Simulation summary

Hg4S3Se [Cm] by DFT (LDA) (remark: doubtful: it includes the strain energy of another functional's geometry) → formation energy -0.22 eV per atom
Ge2Bi2S5 [P-3m1] by BEEF-vdW → formation energy -0.34 eV per atom